{"formula": "Mg8Hg3Al2Se12S2", "sg": "P-4m2", "xc": "r2SCAN+rVV10", "formation energy [eV per atom]": -1.05}
{"formula": "hexagonal AcPd3Be2", "sg": "P6/mmm, No. 191", "xc": "r2SCAN meta-GGA", "density [g/cm³]": 9.63, "energy above competing phases [meV/atom]": -7, "cohesive energy [eV/atom]": 4.57, "states at Fermi level [per eV per atom]": 0.33}
{"formula": "monoclinic ScZrTa2C4", "sg": "P2/m, No. 10", "case": "slab: large", "xc": "r2SCAN meta-GGA", "adsorption energy of H by r2SCAN [eV]": -0.53, "adsorption energy of S by r2SCAN [eV]": -1.26, "adsorption energy of H less that of S by r2SCAN [eV]": 0.73}
{"formula": "tetragonal Zr2O3", "sg": "P-4m2, No. 115", "xc": "r2SCAN meta-GGA", "volume [Å³ per atom]": 11.3}